Computed values

When a neutral Au vacancy (next to 11 Au, 1 Ba and 1 Zn) in BaAu11Zn in P-1 (26-atom cell) is calculated with SOGGA, the density of states within about 0.4 eV of the Fermi level is 0.283 states/eV per atom.